[r²SCAN] Cu₂NbO₄F [C2, no. 5]: net magnetic moment = 0.00 μB/atom
[r2SCAN+rVV10] Au₄S [Pm, no. 6]: net magnetic moment = 0.00 μB/atom